Calculated properties

single Sb adatom on 4H-SiC(0001), with one H on each top Si atom
functional: r²SCAN+rVV10
remark: not checked against measurements; it has partly or wholly broken a bond of the surface
adatom adsorption energy E_ads (gas-phase atom as zero, negative if bound): -1.127 eV

bixbyite In2O3, Be dopant on an In site, charge +1, spin 1, on the In site with 6 O at a mean 2.19 Å, about C1 symmetry, nucleus: In with 6 O at 2.14 to 2.32 Å, 2.14 Å from the atom with the most spin
functional: DFT-HSE06
remark: a lower, rearranged state exists
net spin within the atom's Voronoi cell: -0.009 electrons
s-orbital spin population in the atom's PAW sphere: -0.005 electrons
PAW-sphere p spin population of the atom: -0.008 electrons
N_d↑ − N_d↓ in the atom's PAW sphere: -0.001 electrons

H adatoms on the stepped Rh(211) surface, the most weakly bound atom of an adsorbed layer of 9.9 H atoms/nm² (7 per cell), with the others left on the surface, most stable site
functional: rev-vdW-DF2
frequency ν of the softest of the three localized H modes with the host held fixed: 666 cm-1
middle of three vibrational eigenfrequencies with only the H atom free to move: 700 cm-1
wavenumber ν̃ of the highest of three localised hydrogen vibrations in a static lattice: 1125 cm-1

reaction WH2Cp2(g) + 4 H2(g) → W(s) + 5 C2H4(g)
functional: ωB97M-V with measured sublimation enthalpies
remark: this method missed its lab check
reaction enthalpy ΔH at T = 298 K: -0.44 eV

amorphous In-Ga-Zn oxide (In:Ga:Zn = 2:1:3), O atom (bonded to 1 In and 2 Zn at 1.90 to 2.11 Å), defect-free, quenched sample 4
functional: r²SCAN with semicore states
remark: such values missed their lab check; a learned potential made the glass
¹⁷O quadrupolar coupling constant C_Q: 3.50 MHz

MgZnO2 (Pmc21) with Hf replacing 6.25% of the Mg atoms, i.e. 1.3×10²¹ Hf atoms per cm³, ordered alloy, periodic array of neutral dopants, at the undoped r2SCAN lattice, no spin-orbit coupling
functional: DFT-r2SCAN
remark: not checked against measurements
Fermi velocity relative to that of the undoped band, corrected for supercell zone folding: 0.99
spectral weight retained by the unfolded band at E_F: 91 %
fraction of the band's weight on hafnium at the Fermi surface: 2.8 %
percentage contribution of the replaced atom to the undoped band at the Fermi level: 0.5 %

amorphous GeS2, one Ne atom
functional: rev-vdW-DF2 on r²SCAN+rVV10 geometries
remark: not checked against measurements; a learned potential made the glass; in some cells a lower site may be missing
solution energy E_sol at the lowest-energy site (gas-phase reference, negative = bound, median over 5 simulation cells): -0.08 eV

elementary step CH3CHCHCH2* + * → CH2CHCHCH2* + H* on Ir(100)
functional: rev-vdW-DF2
TS C···H distance (bond cleavage): 1.40 angstrom
ν‡ (magnitude of the imaginary frequency, fixed slab): 755 cm-1
net QTAIM charge on the adsorbate in the transition state: -0.01 e
E_ZPE(TS) − E_ZPE(IS): -0.13 eV

HfO2, Hf PKA, monoclinic baddeleyite structure, axes a < b < c, β = 99°, bonded to 7 O, 192-atom cell at 0 K, kicked along [-1 0.71 -0.52], 22° from pointing at a bonded neighbour, on a line that passes 0.8 Å from the O atom 4.9 Å ahead, one trajectory after a recoil of 32.6 eV
functional: r²SCAN molecular dynamics
potential energy relative to the perfect crystal at 92.64 fs: 21.65 eV
potential energy relative to the perfect crystal at 139.06 fs: 23.80 eV
potential energy relative to the perfect crystal at 205.8 fs: 22.14 eV
potential energy relative to the perfect crystal at 310.79 fs: 18.00 eV
potential energy relative to the perfect crystal at 464.54 fs: 13.35 eV
potential energy relative to the perfect crystal at 697.03 fs: 11.38 eV

Mo (Im-3m), ordered alloy with Ti on 1 of 16 Mo sites, neutral Mo15Ti cell of symmetry Pm-3m, in tension along [100], other stresses relaxed
functional: RPBE
true stress at 1% elongation: 3.38 GPa
true stress at 2.5% elongation: 8.11 GPa
true stress at 5% elongation: 15.1 GPa
true stress at 7.5% elongation: 20.9 GPa
true stress at 10% elongation: 25.1 GPa
true stress at 12.5% elongation: 27.1 GPa

YF3 (010) surface, reaction Y(Me2amd)2* + F* + H(Me2amd)(g) → Y(Me2amd)3* + HF(g) (Me2amd = N,N'-dimethylacetamidinate) at a top Y atom (originally bonded to 8 F), 1.66 nm² cell
functional: HSE06-D3(BJ)//r²SCAN+rVV10
remark: not checked against measurements; a state may be metastable
energy change on ligand uptake: 2.23 eV

PtSSe (S-Pt-Se from the bottom) on PtSe2 bilayer midway between AbC AbC and AbC BcA stacking, sites lettered from the bottom, anions in capitals, strained to a common lattice
functional: rev-vdW-DF2
remark: not checked against measurements
potential step ΔV (upper minus lower vacuum): 472.0 mV

clean NiSi(010) (Pnma setting, b the shortest axis), surface Si atom (bonded to 4 Ni and Si, and to N of the adsorbate; 0.1 Å above the adsorbate-free surface's top heavy atom; one of 3 alike) beside reacted Sn(NMe2)4 (split into C6H18N3Sn (on Ni and Si) and C2H6N (on Si)), coverage 0.44 per nm²
functional: r²SCAN ΔSCF on r²SCAN+rVV10 geometries
remark: its lab check passed, but had no case like this; the thin slab distorts; the surface is metastable, as it has a lower form; other products may be lower
E_B(Si 2p3/2) (E_F = 0, calibrated to one experimental line): 99.72 eV
ΔE_B(Si 2p3/2) relative to the substrate line: 0.15 eV
Si 2p3/2 initial-state shift vs. the substrate line: 0.05 eV
final-state (screening) contribution to the Si 2p3/2 binding energy shift from the substrate line: 0.10 eV

bare tetragonal SrTiO3(001), SrO-ended, ordered monolayer of the alcohol C10H5F17O (R-OH → RO* + H*, R = 1H,1H,2H,2H-perfluorodecyl, H* on a surface anion)
functional: BEEF-vdW on rev-vdW-DF2 geometries
remark: not checked against measurements; a small difference, which magnifies errors
reaction energy per additional molecule as coverage goes from 1.65 to 2.20 nm⁻² (negative if favourable): -1.4 eV
reaction energy per additional molecule as coverage goes from 2.20 to 3.30 nm⁻² (negative if favourable): -1.8 eV

cubic BP, interstitial Au, with the pure elements as reservoirs
functional: rev-vdW-DF2 with HSE06 band edges
remark: a lower state may be missing; not checked against measurements
midgap formation energy: 8.70 eV
stable charge state q at midgap E_F: 1 e

fluorite CaF2, missing F atom paired with a Na dopant on a Ca site, in its lowest form at each charge
functional: DFT-r2SCAN
remark: the supercell may bias an open shell's anisotropy; not checked against measurements
rate of change of the formation energy with equibiaxial tensile strain in (001), charge -1, Fermi level at the top of the valence band: -39 meV/%
dE_f/dε for uniaxial stress ∥ [110] (ε > 0 in tension, q = -1, E_F = E_VBM, min. over orientations): -10 meV/%
max ∂E_form/∂ε for [110] uniaxial stress, tension positive, maximum taken over orientations, charge state q = -1, ε_F = VBM: -10 meV/%

Ti3SiC2 (P63/mmc), Au migration by the interstitial mechanism
functional: DFT-r2SCAN
remark: not checked against measurements
activation energy for migration within the (001) plane: 0.09 eV
upper bound on the barrier to 3D long-range migration, E_m: 10.15 eV
solution energy at the highest saddle point, relative to bulk Au: 1.42 eV

a-InGaO (In:Ga = 2:1), O atom (bonded to 2 In and 1 Ga; 3.48 Å from the defect) at interstitial H (charge -1; as a hydroxyl; nearest metals Ga at 2.3 Å, Ga at 2.4 Å, In at 2.6 Å, In at 2.8 Å and Ga at 3.0 Å)
functional: HSE06 on r²SCAN geometries
remark: such values missed their lab check; a learned potential made the glass; it may ionize in a larger cell; metals trap two of the electrons, and in HSE06 such forms are almost never as stable as charge +1; includes a lasting rearrangement of the glass
¹⁷O quadrupolar coupling constant C_Q: 6.08 MHz

trisilylamine adsorbed on Si(110), with one H on each top Si atom, coverage 0.80 per nm², intact
functional: HSE06-D3//r²SCAN+rVV10
remark: not checked against measurements
E_ads (negative for stable adsorption): -0.55 eV

amorphous InGaZnO4, O atom (bonded to 3 In and 1 Zn; 4.00 Å from the defect) at an O vacancy with one H 4.0 Å away (charge -1; as H on metal; the missing O was bonded to 1 In, 1 Ga and 1 Zn; the metals nearest to the vacant site are Ga at 1.4 Å, In at 1.7 Å, Zn at 2.2 Å, Zn at 3.3 Å and In at 3.5 Å)
functional: DFT-r2SCAN
remark: not checked against measurements; a learned potential made the glass; metals trap two of the electrons, and in HSE06 such forms are almost never as stable as charge +1; without the cell's charged background, about 0.2 eV higher per unit of positive charge; with the core hole its sign may differ
O 1s BE shift (initial state only) vs. mean O BE of the defect-free film: 0.15 eV
O 1s binding energy shift without final-state effects, relative to the same atom in the absence of the defect: 0.07 eV

α-GaN, missing N atom paired with an O dopant on a N site, net spin 1 μB at charge +1 and 0 μB at charge 0
functional: HISS
mass-weighted displacement ΔQ between charge states +1 and 0: 2.98 amu^½ Å
maximum ionic displacement between the +1 and 0 charge states: 0.16 angstrom

Si3N4, N PKA, β-Si3N4 structure, on a threefold axis, bonded to 3 Si, 182-atom cell at 0 K, kicked along [-0.96 1 -0.04 0.97], 15° from pointing at a bonded neighbour, on a line that passes 0.5 Å from the Si atom 1.7 Å ahead, one trajectory after a recoil of 42.8 eV
functional: r²SCAN molecular dynamics
PKA displacement at t = 292.66 fs: 2.36 angstrom
PKA displacement at t = 440.45 fs: 2.07 angstrom

WSe2, W PKA, 2H polytype, bonded to 6 Se, 150-atom cell at 0 K, at r2SCAN+rVV10's lattice, kicked along [-1 0.5 0.5 0.29], 24° from pointing at a bonded neighbour, on a line that passes 1.0 Å from the Se atom 2.3 Å ahead, one trajectory after a recoil of 35.7 eV
functional: RPBE on r²SCAN geometries
remark: not checked against measurements
stored energy E_stored of the displacement damage after structural relaxation: 13.89 eV

ferroelectric Pca2_1 Hf0.5Zr0.5O2(001) film sandwiched between W(110) electrodes under short-circuit conditions, 8 cation planes thick, ordered alloy, bcc W strained to fit the film, abrupt single-domain model, polarization counted from cubic fluorite, with Sr in place of all the outermost cations and 1 O removed for each outermost cation at its top interface, polarized away from the top interface, planes counted from the interface that the polarization points away from
functional: r²SCAN+rVV10
remark: not checked against measurements
avg. cation Bader charge, cation plane no. 1: 1.54 e
avg. cation Bader charge, cation plane no. 2: 2.59 e
avg. cation Bader charge, cation plane no. 3: 2.66 e
avg. cation Bader charge, cation plane no. 4: 2.67 e
avg. cation Bader charge, cation plane no. 5: 2.67 e
avg. cation Bader charge, cation plane no. 6: 2.67 e

a-InZnO (In:Zn = 1:2), Zn atom (bonded to 6 O; to 5 O without the defect; 3.92 Å from the defect) at interstitial H (charge -1; as H on metal; nearest metals Zn at 1.7 Å, In at 2.0 Å, Zn at 2.7 Å, In at 2.8 Å and Zn at 2.9 Å)
functional: HSE06 on r²SCAN geometries
remark: such values missed their lab check; a learned potential made the glass; usually not the lowest form at this charge; includes a lasting rearrangement of the glass; the sign means little, as η is near 1
⁶⁷Zn C_Q: -10.9 MHz

RhAl (Pm-3m), phosphorus trapped by the aluminum vacancy, P next to 8 Rh and 6 Al, including the vacancy's formation, P taken from P2 gas, removed Al referred to the pure element
functional: PBEsol on rescaled r²SCAN geometries
remark: not checked against measurements
dissolution energy neglecting zero-point vibrations: 1.14 eV
ZPE-corrected solution energy (ZPE from r2SCAN): 1.16 eV

Ge:Cd (Fd-3m, 3.12 at.% substitutional, N_Cd = 1.4×10²¹ cm⁻³), periodic array of neutral dopants, at the undoped r2SCAN lattice, no spin-orbit coupling, conduction band edge taken at L
functional: TASK on r²SCAN geometries
remark: not checked against measurements
number of free holes contributed by each dopant atom: 2

Al7BN8 (Cm), Gd on B's site, an ordered alloy
functional: r²SCAN with HSE06 band edges
remark: a further charge may be stable
maximum stable charge state: 1 e

interstitial hydrogen in amorphous indium silicon zinc oxide (In:Si:Zn = 3:1:2), 145-atom sample no. 1, Fermi level at the conduction band minimum, against ½H2
functional: DFT-HSE06
remark: a learned potential made the glass; the activation energy is too high, to judge by measurements on In-Ga-Zn oxides
formation plus migration energy for long-range diffusion, from the lowest-energy site, charge state +1: 0.22 eV

the reactant complex of the gas-phase protolysis InF3 + H2O2 → In(OOH)F2 + HF, singlet
functional: PW6B95-D3(BJ)//ωB97X-D3(BJ)
remark: not checked against measurements
enthalpy at 298 K with respect to the infinitely separated reactants: -90.1 kJ mol⁻¹

Ru(0001)-(2×2) with 0.25 ML of O in hcp sites, surface Ru atom (bonded to 9 Ru, and to F of the adsorbate; 1.2 Å below the adsorbate-free surface's top heavy atom; one of 4 alike) beside the adsorbed product of the step WF6 → WF5* + F*, coverage 0.99 per nm²
functional: RPBE ΔSCF on r²SCAN+rVV10 geometries
remark: its lab check passed, but had no case like this; the product may have lower forms
E_B(Ru 3d5/2) (E_F = 0, calibrated to one experimental line): 279.74 eV
ΔE_B(Ru 3d5/2) relative to the substrate line: -0.25 eV

Cu on Si's site near the interface of pseudomorphic Si0.75Ge0.25 on Si(001), 2.0 Å into the Si0.75Ge0.25 from interface 1, at a site bonded to 4 Si
functional: DFT-HSE06
remark: one site in one model
(0/-1) charge transition level above the VBM of Si0.75Ge0.25: 0.22 eV
(0/-1) charge transition level below the CBM of Si0.75Ge0.25: 0.69 eV
0/-1 CTL with respect to the VBM of Si: 0.48 eV
depth of the (0/-1) transition level below the Si conduction band edge: 0.65 eV
(-1/-2) charge transition level above the VBM of Si0.75Ge0.25: 0.72 eV
(-1/-2) charge transition level below the CBM of Si0.75Ge0.25: 0.19 eV